First-principles data

HfSe3, sheet / DFT-HSE06 / conduction band minimum below the vacuum level: 4.54 eV